First-principles data

crystal & case & theory & remark & result \\
\hline
SiN(C(CH$_3$)(NCH(CH$_3$)$_2$))(CH(CH$_3$)$_2$) adsorbate on the Ni/Si-terminated NiSi(111) slab & - & RPBE//rev-vdW-DF2 & the same calculation in rev-vdW-DF2 missed its lab check & formation energy (against CH4(g), NH3(g), SiH4(g) and H2(g)) 7.55 eV \\
incoming H atom adsorbed on Mo(110) with 8.0 O per nm² already on the surface & surface cell area 1.12 nm² & r2SCAN+rVV10//rev-vdW-DF2 & the same calculation in rev-vdW-DF2 missed its lab check on clean surfaces & formation energy (against H2(g)) -0.54 eV; change in adsorption energy from the clean surface (positive if weaker) 0.28 eV \\
CH3C(O)2CHC(C)O adsorbed on Ru(10-11) & - & optB88-vdW//rev-vdW-DF2 & the same calculation in rev-vdW-DF2 missed its lab check & formation energy (against CH4(g), H2O(g) and H2(g)) 4.33 eV \\
Ni(CH$_2$CCH$_2$)/δ-Ni$_2$Si(100) (Ni-terminated, axes b < a < c) & - & r2SCAN+rVV10//rev-vdW-DF2 & the same calculation in rev-vdW-DF2 missed its lab check & formation energy (against Ni(s), CH4(g) and H2(g)) 3.15 eV \\
Mo(CO)3 adsorbate on a Mo/Si-terminated (110) slab of tetragonal MoSi2 & - & optB88-vdW//rev-vdW-DF2 & the same calculation in rev-vdW-DF2 missed its lab check & formation energy (against Mo(s), CH4(g), H2O(g) and H2(g)) 3.95 eV \\
CCHC on Co(0001) & - & optB88-vdW//rev-vdW-DF2 & the same calculation in rev-vdW-DF2 missed its lab check & formation energy (against CH4(g) and H2(g)) 4.20 eV \\
substitutional N at the O site in a-InGaZnO with In:Ga:Zn = 3:1:1 & O site initially coordinated by four In (2.12, 2.24, 2.34, 2.37 Å), Fermi level at the CBM, chemical potentials from ½N$_2$ and ½O$_2$ & HSE06 (relaxed in HSE06) & a learned potential made the glass; not checked against measurements, and a related check on crystals missed; one site in one model & formation energy (charge 0) 4.84 eV; formation energy (charge -1) 4.07 eV \\
N vacancy near the interface of Si$_3$N$_4$ on polar Al$_{0.25}$Ga$_{0.75}$N surfaces & 1.2 Å into the amorphous Si3N4 from interface 1, the metal face, (0001), of Al0.25Ga0.75N against Si3N4, at a site bonded to 1 Ga + 2 Si, Fermi level at the VBM of Al0.25Ga0.75N, against N2 molecules & HISS & one site in one model; not checked against measurements & formation energy (charge +3) -1.70 eV; formation energy (charge +2) 0.10 eV; formation energy (charge +1) 1.19 eV; formation energy (charge 0) 4.58 eV; formation energy (charge -1) 8.22 eV \\
Cl-precovered Ir(111) (7.8 Cl per nm²) with adsorbed CH$_3$O & surface cell area 1.03 nm² & r2SCAN+rVV10//rev-vdW-DF2 & the same calculation in rev-vdW-DF2 missed its lab check on clean surfaces; the layer rearranges into a higher form than its reference, and a lower one may exist; the search may have missed a lower arrangement of the layer & formation energy (against CH4(g), H2O(g) and H2(g)) 1.83 eV; change in adsorption energy from the clean surface (positive if weaker) 0.74 eV \\
chlorine interstitial (Cl_i) in a-InGaZnO$_4$ quenched at a rate of 3 K/ps & mean over sites, Fermi level at the conduction band minimum, against ½Cl$_2$ & HSE06 & a learned potential made the glass; not checked against measurements & formation energy (charge -1) -0.51 eV \\
CH$_3$CH$_2$CH$_2$ on the Si-terminated C49-TiSi$_2$(021) surface (a < c < b) & - & RPBE//rev-vdW-DF2 & the same calculation in rev-vdW-DF2 missed its lab check & formation energy (against CH4(g) and H2(g)) 1.90 eV \\
CH$_3$O adsorbed on the Rh(111) surface precovered with 9.9 × 10^14 CO/cm² & surface cell area 1.01 nm² & r2SCAN+rVV10//rev-vdW-DF2 & the same calculation in rev-vdW-DF2 missed its lab check on clean surfaces; the slab's lower magnetic state isn't used & formation energy (against CH4(g), H2O(g) and H2(g)) 1.06 eV; change in adsorption energy from the clean surface (positive if weaker) 0.27 eV \\